DFT results

| Compound | System | Functional | Remark | Absolute IR intensity A per cell (E-field perpendicular to the surface) [km/mol] |
|---|---|---|---|---|
| α-cristobalite SiO2(101) surface with 4.9 single silanol groups per nm² | band of the Si-O stretch of OH bonded to Si (mixed with the motion of the slab's own bonds; the lower in wavenumber of 2 such; one mode per cell) at the reacting site after the step O-SiMe3* + ZrCl4 → O-ZrCl3* + SiMe3Cl (earlier: SiMe3(NMe2) binds at O-H and loses NMe2 as HNMe2), supercell cross-section 1.6 nm² | rev-vdW-DF2 | not checked against measurements; the product may have lower forms | 38 |